DFT results

Task: estimate the DFT (r2SCAN) result for ordered RhNiAs0.5P0.5 [P4mm].
Answer: bulk modulus B 219 GPa

Task: estimate the MACE-MPA-0 (machine-learned potential) result for K8CoCuP4 [P2/m].
Answer: bulk modulus B 17 GPa

Task: estimate the DFT (r2SCAN) result for BaSrScTiO6 [F-43m].
Answer: bulk modulus B 155 GPa

Q: What does PET-OMAD-S (machine-learned potential) give for Zr2V3Ir [P6_3/mmc]?
A: The bulk modulus B is 157 GPa.